First-principles data

- AlP(110) (F-43m)/Ge(110) (Fd-3m) heterojunction, fit 3: r2SCAN+rVV10 with HSE06 band edges valence band offset E_v(AlP) − E_v(Ge) -1.88 eV, conduction band offset E_c(AlP) − E_c(Ge) -0.283 eV
- Au(111)/YVO4(110): r2SCAN+rVV10 with HSE06 band edges electron injection barrier 0.741 eV
- Ni(111)/brookite-structured TiO2(110): r2SCAN+rVV10 interface distance d_int 1.74 angstrom
- CaAl4O7(100) (C2/c) covered by MnPd(101) (P4/mmm): r2SCAN+rVV10 (remark: this method failed a lab check: work of separation) work per unit area to separate the interface into two free surfaces 0.977 J/m^2
- TiN(100) (Fm-3m) covered by BaAg5(10-10) (P6/mmm): r2SCAN+rVV10 work per unit area to separate the interface into two free surfaces 1.14 J/m^2, shortest film–substrate distance 2.40 angstrom, contact potential difference V_CPD 1.35 eV
- SrZrO3(110) (Pm-3m)/GaSb(110) (F-43m) heterojunction: r2SCAN+rVV10 with HSE06 band edges valence band offset E_v(SrZrO3) − E_v(GaSb) -4.08 eV, conduction band offset E_c(SrZrO3) − E_c(GaSb) 0.157 eV
- AuZn(100) (Pm-3m)/SrO(100) (Fm-3m) interface: r2SCAN+rVV10 with HSE06 band edges (remark: this method failed a lab check: a barrier's change between two metals on one substrate) electron injection barrier 0.917 eV, hole injection barrier 3.86 eV
- P4/mmm MnPt(001) on F-43m AlAs(100): r2SCAN+rVV10 shortest film–substrate distance 2.52 angstrom
- CdTe(110) (F-43m) covered by CaAl4O7(11-1) (C2/c): r2SCAN+rVV10 work per unit area to separate the interface into two free surfaces 0.508 J/m^2, shortest film–substrate distance 2.19 angstrom, interfacial dipole 0.514 eV
- C2/m MgV2O6(10-1) on P63/mmc WSe2(0001), fit 2: r2SCAN+rVV10 with HSE06 band edges valence band offset E_v(MgV2O6) − E_v(WSe2) -3.35 eV, conduction band offset E_c(MgV2O6) − E_c(WSe2) -0.780 eV
- amorphous Al2O3/AlPb interface: r2SCAN (remark: a learned potential made the glass; this method failed a lab check: effective work function on HfO₂) effective metal work function 3.74 eV
- Zn0.4375Cd0.5625Se/Hg0.4375Cd0.25Mg0.3125S0.875Se0.125 on Zn0.5Cd0.5Se(001): HSE06+SOC conduction band offset E_c(Hg0.4375Cd0.25Mg0.3125S0.875Se0.125) − E_c(Zn0.4375Cd0.5625Se) -0.362 eV, valence band offset E_v(Zn0.4375Cd0.5625Se) − E_v(Hg0.4375Cd0.25Mg0.3125S0.875Se0.125) 0.378 eV, calculated energy gap of Zn0.4375Cd0.5625Se 1.68 eV, calculated energy gap of Hg0.4375Cd0.25Mg0.3125S0.875Se0.125 1.70 eV
- Im-3m Li(110) on Pnma Ni2Si(100), fit 2: r2SCAN+rVV10 work per unit area to separate the interface into two free surfaces 2.44 J/m^2, shortest film–substrate distance 2.47 angstrom, contact potential difference V_CPD -1.38 eV
- Fm-3m TiN(100) on P63/mmc MoSe2(0001): r2SCAN+rVV10 shortest film–substrate distance 2.89 angstrom, interfacial dipole -1.55 eV
- Fe5Ir3 (P4/mmm): r2SCAN magnetization M 0.00 μB/atom
- Mo0.75W0.25S2 on PtSTe: r2SCAN+rVV10 with HSE06 band edges conduction band offset E_c(Mo0.75W0.25S2) − E_c(PtSTe) -0.255 eV